{"compound": "amorphous HfO2 with 6.7 OH per nm²", "system": "Cl atom (bonded to Si; one of 3 alike) of intact adsorbed Si2Cl6, coverage 0.84 per nm²", "method": "PBEsol ΔSCF on r2SCAN+rVV10 geometries", "remark": "not checked against measurements; one small patch, and a learned potential made the glass; at best metastable, as a reacted form is lower", "core-level Cl 2p3/2 binding-energy shift (relative to Cl bonded to Si in gaseous Si2Cl6) [eV]": -2.59}